First-principles data

Compound; Case; Theory; Remark; Mean reaction energy (from zero up to this coverage) [eV]; Mean reaction energy (from 10.9 per nm² up to this coverage) [eV]
N/Al(111) with 14.5 N atoms nm⁻² adsorbed on the originally clean surface; reaction 1/2 N2(g) → N(surface), periodic surface cell, 0.83 nm² in area; RPBE//r2SCAN+rVV10; "r2SCAN+rVV10 missed its lab check; a rebuilt layer, which a real surface needn't reach"; -1.44; -1.88